First-principles data

trigonal F6PdZr [No. 163] | r2SCAN | rms atomic displacement of palladium per Cartesian direction at 0 K: 0.039 angstrom | rms atomic displacement of zirconium per Cartesian direction at 0 K: 0.038 angstrom | rms atomic displacement of fluorine per Cartesian direction at 0 K: 0.069 angstrom
Fr2LiCeBr6 [Fm-3m] | r2SCAN+U | phonon free energy at 50 K: 13 meV/atom | phonon free energy at 100 K: 1 meV/atom | phonon free energy at 200 K: -37 meV/atom | phonon free energy at 298 K: -86 meV/atom | phonon free energy at 600 K: -283 meV/atom | phonon free energy at 1000 K: -604 meV/atom
orthorhombic CuGd2KS4 [No. 63], T = 300 K | r2SCAN | median mean free path of heat carriers: 36 nm | median group velocity of heat-carrying phonons: 2.2 km/s | median relaxation time τ of the heat carriers: 16 ps
rhombohedral RbS2Tb [No. 166] | r2SCAN+rVV10 | rms atomic displacement of rubidium per Cartesian direction at 0 K: 0.050 angstrom | rms atomic displacement of terbium per Cartesian direction at 0 K: 0.035 angstrom | rms atomic displacement of sulfur per Cartesian direction at 0 K: 0.052 angstrom
hexagonal HgLaPd [No. 189] | PBEsol with spin–orbit coupling | a-axis resistivity at 300 K: 73 μΩ cm | ρ_c(300 K): 32 μΩ cm
rhombohedral Bi2SbTe [No. 166] | PBEsol with spin–orbit coupling | relative increase in electrical resistivity with temperature at 300 K: 0.34 % per K | ρ(77 K): 4.8 μΩ cm | 8 nm wire resistivity at 300 K along the best of three axes: 37 μΩ cm | current-weighted carrier mean free path ℓ (300 K): 5.7 nm | τ_Drude (300 K): 4.8 fs | electron thermal conductivity k_e at 300 K (WF law): 34 W/m·K
HgIn4As4Se [R3m] | r2SCAN+rVV10 | N(E_F) with SOC: 0.00 per eV per atom
hexagonal AlBBaF2O3 [No. 176], T = 300 K | r2SCAN | cubic anharmonic force as a percentage of the harmonic force at classical thermal displacements: 14 | four-phonon scattering as a percentage of all scattering of heat-carrying phonons: 13 | percentage of lattice thermal conductivity from wave-like tunnelling: 7
orthorhombic CuRbS4Sm2 [No. 63], T = 300 K | r2SCAN | phonon thermal conductivity: 2.7 W/m·K | κ_lat without phonon-isotope scattering: 2.7 W/m·K | lattice thermal conductivity at a crystallite size of 100 nm: 1.9 W/m·K | phonon thermal diffusivity: 1.7 mm²/s | constant-volume heat capacity: 1.59 MJ/(m³ K) | anharmonic phonon line width in % of frequency (heat-capacity-weighted average): 2.1
Bi2Te2S [R3m], at 300 K | r2SCAN+rVV10 | phonon thermal conductivity in the a direction inside one 100 nm grain: 1.2 W/m·K | phonon thermal conductivity in the b direction inside one 100 nm grain: 1.2 W/m·K | lattice thermal conductivity κ_L of an individual 100 nm crystallite along the c axis: 0.28 W/m·K
orthorhombic Au7Rb3 [No. 65], p-type conduction | HSE06 with spin–orbit coupling | thermoelectric power at 600 K and a carrier density of 1e+18 cm⁻³: -2 uV/K | thermoelectric power at 600 K and a carrier density of 1e+19 cm⁻³: -2 uV/K | thermoelectric power at 600 K and a carrier density of 1e+20 cm⁻³: -3 uV/K | thermoelectric power at 600 K and a carrier density of 1e+21 cm⁻³: -1 uV/K
orthorhombic Al2As4Ba3 [No. 62] | r2SCAN+rVV10 | root-mean-square displacement of barium atoms along a at 298 K: 0.113 angstrom | rms displacement of Ba along the b axis at 298 K: 0.113 angstrom | √⟨u_c²⟩ of Ba at 298 K: 0.107 angstrom | root-mean-square displacement of aluminum atoms along a at 298 K: 0.100 angstrom | rms displacement of Al along the b axis at 298 K: 0.094 angstrom | √⟨u_c²⟩ of Al at 298 K: 0.097 angstrom